When K4La3PuO8 in R-3m is calculated with r²SCAN, the formation energy is -2.83 eV/atom.

We ran r²SCAN on Ca2RhPtN in P4/mmm and found that its formation energy is -0.76 eV/atom.

We ran r²SCAN on Ba6Pt2Se in R3 and found that its mean Bader charge on barium atoms is 0.91 e, its mean Bader charge on platinum atoms is -1.97 e and its mean Bader charge on selenium atoms is -1.52 e.

We ran r²SCAN on Ti2Rh9Cu in P4/mmm and found that its volume is 13.7 Å³/atom.

When Hf3TaB4 in Pm is calculated with r²SCAN, the mean Hf Bader volume is 13.1 Å^3, the mean Ta Bader volume is 15.2 Å^3 and the mean B Bader volume is 11.2 Å^3.

When LaScAu4Al2 in R-3m is calculated with r²SCAN, the ρλ along the worst axis is 20.5 ×10⁻¹⁶ Ω m².

When HfVInC in P-6m2 is calculated with r²SCAN, the modulus of the V atomic spin moment with SO coupling is 0.75 Bohr magnetons.

We ran r²SCAN on Li2MgNpSe4 in P2/m and found that its splitting between the top valence band and the next same-spin band is 0.15 eV.

When K2LiInAs2 in Cmce is calculated with r²SCAN+rVV10, the mean Bader charge on potassium atoms is 0.75 e, the mean Bader charge on lithium atoms is 0.87 e, the mean Bader charge on indium atoms is 0.60 e and the mean Bader charge on arsenic atoms is -1.48 e.

We ran r²SCAN on NiPt2 in Pm and found that its net spin moment μS from a spin-orbit calculation is 1.46 μB per formula unit.

We ran r²SCAN on MnGa3 in P42/mnm and found that its bulk elastic modulus is 81 GPa.

We ran r²SCAN+U on BaCoTeO5 in C2/c and found that its effective mass of electrons at an angle of 11° to [10−1] is 0.49 mₑ, its electron mass parallel to the b-axis is 0.51 mₑ and its effective mass of electrons at an angle of 15° to [101] is 0.52 mₑ.

We ran r²SCAN on Rb3La3NpO8 in R-3m and found that its energy above hull (E_hull) is 28 meV/atom, its cohesive energy is 5.71 eV/atom, its ρ is 5.56 g/cm3 and its formation energy with SOC is -2.973 eV/atom.

When La2NiSi in R3m is calculated with r²SCAN, the CIE 1976 lightness is 75, the colour parameter a* is -1, the b* is -1 and the CIE 1976 a,b chroma is 2.

We ran r²SCAN on Sr6Pd2In in Immm and found that its formation energy is -0.43 eV/atom.

When TiIrCuSn in F-43m is calculated with r²SCAN, the mean Ti Bader volume is 9.9 Å^3, the mean Ir Bader volume is 22.5 Å^3, the mean Cu Bader volume is 12.9 Å^3 and the mean Sn Bader volume is 16.7 Å^3.